{"formula": "the Σ17 (530)[001] symmetric tilt grain boundary in diamond-cubic Ge", "xc": "DFT-r2SCAN", "remark": "not checked against measurements", "grain boundary formation energy [J m⁻²]": 0.554, "boundary excess volume V_xs per unit area [Å]": 0.07}